Crystal	Case	Functional	Remark	Vertical emission energy for recombination of a conduction band electron with the defect in charge state +3 [eV]
monoclinic hafnium dioxide	rhodium interstitial (Rh_{i}), spin state with total moment 0 μB for defect charge +3 and 1 μB for defect charge +2	HSE06	a lower electronic state was found; such energies were too low in their lab check	2.15